amorphous phase of In-Ga-Zn-O with 2:1:2 cation stoichiometry, Ga atom (neighbours O at 1.80, 1.81, 1.86 and 1.86 Å; nearest metal Ga at 3.12 Å), defect-free, quenched sample 1
functional: HSE06 ΔSCF on r2SCAN geometries
remark: not checked against measurements; a learned potential made the glass
ΔBE(Ga 2p) relative to the Ga mean in the defect-free film: -0.30 eV